{"formula": "Hf2Ti2TaN5", "sg": "R3m, no. 160", "xc": "DFT-LDA", "enthalpy of formation [eV per atom]": -2.2}
{"formula": "Mg3NAs", "sg": "Pnma, no. 62", "xc": "GGA-PBEsol", "cell volume per atom [Å³/atom]": 15}